Computed values

When Sc on Nb's site in NbB2 [P6/mmm] is calculated with r2SCAN (remark: not checked against measurements; the ideal crystal is unstable in this method), the solution energy (against bulk Sc and bulk Nb) is -1.49 eV.
When Si–N bond rupture upon HF attack on the silicon nitride model compound SiF3-N(SiH3)2 in aqueous media (4 further explicit waters, etchant at 1 mol/L, an alternative to the lowest path found, associative path) is calculated with r2SCAN-D4/SMD//B3LYP-D4 (remark: this method missed its lab check; ωB97M-V's Si-N barriers are far below those from measured etch rates), the Gibbs energy barrier at 25 °C (largest rise from the reactants or any minimum reached first) is 36.0 kJ/mol.
When an O atom (bonded to 1 In and 3 Zn; 3.05 Å from the defect) at interstitial H (charge -1; as a hydroxyl; nearest metals Zn at 2.4 Å, Zn at 2.4 Å, Zn at 2.6 Å, Zn at 2.8 Å and In at 2.9 Å) in amorphous In-Zn oxide (In:Zn = 1:5) is calculated with r2SCAN (remark: such values missed their lab check; a learned potential made the glass; it may ionize in a larger cell; metals trap two of the electrons, and in HSE06 such forms are almost never as stable as charge +1), the quadrupole coupling C_Q of ¹⁷O is -3.47 MHz and the field-gradient asymmetry η is 0.80.
When the arsenic vacancy near the interface between HfO2 and In-terminated InAs(001) (1.9 Å into the InAs from interface 1, the upper cation-terminated (001) face of InAs against HfO2, at a site bonded to 4 In) is calculated with HSE06 (remark: one site in one model; shallow levels aren't counted), the stable charge with the Fermi level at the VBM of InAs is 3 e and the stable charge with the Fermi level at the CBM of InAs is 1 e.
We ran r2SCAN on HSE06 geometries on a defect pair of a hydrogen interstitial defect and yttrium incorporated on the hafnium sublattice (H(i)–Y(Hf)) in orthorhombic HfO2 [Pca21] (charge +1, spin 1/2, about C1 symmetry, nucleus: O with 2 Hf at 2.10 to 2.15 Å, 1 O at 2.36 Å and 1 Y at 2.39 Å, with the most spin) (remark: the electron may be partly the host's own; in a test radical the isotropic part was over 25% off the all-electron value) and found that its isotropic ¹⁷O hyperfine coupling a is -76.0 MHz and its axial ¹⁷O hyperfine coupling b (A∥ = a + 2b) is -86.5 MHz.
We ran RPBE//rev-vdW-DF2 on SiH2I2 adsorbed on Si-terminated NiSi2(111) precovered with 15.6 Ni per nm² (1.15 nm² cell) (remark: the same calculation in rev-vdW-DF2 missed its lab check on clean surfaces; an adsorbed state may be short-lived; it may split as it lands) and found that its adsorption energy (negative if bound) is -1.29 eV.
When cobalt incorporated on the magnesium sublattice (Co(Mg)) in cubic MgO [Fm-3m] (charge -1, spin 1, about Oh symmetry, nucleus: Mg with 6 O at 2.01 to 2.11 Å, 4.22 Å from the atom with the most spin, mean of 6 alike) is calculated with DD-PBE0 on HSE06 geometries (remark: the isotropic part lacks core polarization), the isotropic ²⁵Mg hyperfine coupling a is -0.91 MHz and the axial ²⁵Mg hyperfine coupling b (A∥ = a + 2b) is -0.11 MHz.
When an O atom (neighbours Ga at 1.83 Å (which has 5 O), Zn at 1.92 Å (4 O), Zn at 1.93 Å (3 O); 2.93 Å from the defect) at an O vacancy (charge 0; the missing O was bonded to 1 Ga and 3 Zn; nearest metals Zn at 1.4 Å, Zn at 1.8 Å, Zn at 1.8 Å, Ga at 3.2 Å and Zn at 3.2 Å) in a-GaZnO (Ga:Zn = 1:2) is calculated with HSE06 ΔSCF on r2SCAN geometries (remark: not checked against measurements; a learned potential made the glass; includes a lasting rearrangement of the glass), the core-level O 1s binding-energy shift (relative to its element's mean in the defect-free film) is 0.00 eV.